Q: What does PET-OMat-S (machine-learned potential) give for orthorhombic W2TaZrSi2 in Fmm2, orthorhombic (remark: without LO-TO splitting)?
A: The highest phonon wavenumber at q = 0 (without LO–TO splitting) is 444 cm⁻¹.

Q: What does PBEsol give for CuBSSe in I212121?
A: The formation enthalpy is -0.27 eV per atom.

Task: estimate the HSE06 result for monoclinic In2S3 in C2/m, monoclinic.
Answer: calculated lowest direct band-gap energy E_dir 1.857 eV
In the lab, In2S3 (β, I41/amd) shows a smallest direct gap of 2.03 eV (300 K, optical).

Q: What does HSE06 give for Cs2Sb2STe2Se in P1?
A: The formation enthalpy is -0.68 eV per atom.

Task: estimate the PET-OMAD-S (machine-learned potential) result for MgSnO3 in R32.
Answer: atomic volume 11.3 Å3/atom

Task: estimate the HSE06 result for rhombohedral Al2Ca3Te6 in R3, rhombohedral (-1% biaxial strain in the (0001) plane).
Answer: calculated electronic band gap 1.62 eV

Q: What does PET-OMAD-S (machine-learned potential) give for rhombohedral AlScN2 in R3m, rhombohedral?
A: The atomic volume is 12.3 Å3/atom.

Q: What does BEEF-vdW give for cubic Y4CaBaO8 in F-43m, cubic?
A: The bulk modulus B_0 is 103 GPa.

Q: What does PET-MAD-S 1.6 (machine-learned potential) give for trigonal Cu2Rh in P-3m1, trigonal?
A: The formation enthalpy is 0.04 eV per atom.

Q: What does HSE06 give for CdPd2Cu in Fm-3m?
A: The atomic volume is 15.4 Å3/atom.

Task: estimate the Stillinger-Weber (force field) result for zinc-blende CdTe (+2% biaxial strain in the (111) plane).
Answer: strain energy E_s 6.681 meV per atom and direction-averaged in-plane stress σ_ip (positive for tension) 1.543 GPa

Q: What does PET-MAD-S 1.6 (machine-learned potential) give for tetragonal In2HfTi3 in P4/mmm, tetragonal?
A: The bulk modulus B_0 is 94 GPa.